Calculations on an ultrathin sheet of P-gold monobromide (2 layers) with MS2 yield a harmonic mean of the directional hole effective masses of 0.359 m_e. With LDA, we obtain for the (001) surface of TiAl (C2/m) (17.3 Å film) (remark: doubtful: it includes the strain energy of another functional's geometry) a surface energy γ of 2.53 J m-2. With PBE, we obtain for a D023-ZrGa3(100) slab (I4/mmm, tetragonal) (10.0 Å film) a WF of 4.00 eV. Measurements on CaF2 (Fm-3m) find a band gap of 12.0 eV (298 K). With GW (G0W0@PBE), we obtain for cubic calcium fluoride a computed electronic band gap of 10.69 eV.